Simulation summary

MgCd2ZnS2O2 (Amm2), (110) surface, thickness t = 3.5 Å / PBE / conduction band minimum below the vacuum level: 3.51 eV
ZrGeTe (P4/nmm), Hf atom occupying a Zr lattice site, dopant: Hf, 12.5% / PBEsol / lattice parameter a: 3.844 Å / length of lattice vector c: 8.541 Å / mean dopant–neighbour distance over the 9 closest atoms: 2.924 Å / relative change in mean atomic volume: -0.152 %
InBP2 (R3m), (11-20) surface, thickness t = 7.3 Å / PBEsol / ⟨dNN⟩: 2.082 Å / vertical distance between the film's topmost and bottommost nuclei: 6.532 Å / minimum nearest-neighbour distance: 1.916 Å
MgHgSi2S5O (P1) / PBEsol / calculated electronic band gap: 0.74 eV
TiRuSi, (001)-cut slab, film thickness ~7 Å, plane indexed on the ordered lattice, Pt replacing the outermost Si atoms / LDA / density of states within about 0.2 eV of the Fermi energy: 0.699 states/eV per atom
ordered SnS1.5Se0.5 (P3m1), vanadium atom occupying a Sn lattice site (site 4 of 4), sublattice concentration 1/12 / LDA (remark: doubtful: it includes the strain energy of another functional's geometry) / energy of substitution: -1.04 eV
2H-ScCuO2 (P63/mmc), (11-20) surface, 8.0 Å film / rigid-ion Morse (force field) / E_surf: 1.17 J/m^2
NiFe (P-6m2), (11-20) surface, thickness t = 7.4 Å / EAM (force field) / E_surf: 1.82 J/m^2
TiAl3, (100) film, about 10 Å thick / PBE / workfunction: 4.33 eV
LaPd2Ge2 (Fmmm), Al atom occupying a Ge lattice site, doped with 25% aluminum, biaxially strained by +1.6% in the ordered crystal's own (110) plane / LDA / density of states within about 0.4 eV of the Fermi energy: 0.659 states/eV per atom
BaSrTi2O6 (Imm2), neutral Ti vacancy, 30-atom cell / PBE / M_tot per cell: 3.997 μ_B / largest local spin magnetic moment μ_spin: 0.394 μ_B
Cs2PtC2 (P-3m1), (11-20) surface, thickness t = 11.5 Å / PBE / conduction band minimum below the vacuum level: 1.18 eV